Computed values

| compound | symmetry | functional | ρ [g/cm^3] | atomisation energy per atom [eV atom⁻¹] | density of states at the Fermi level [per eV per atom] |
|---|---|---|---|---|---|
| tetragonal InCd2Cs2 | I4/mmm | r²SCAN | 4.92 | 1.32 | 0.64 |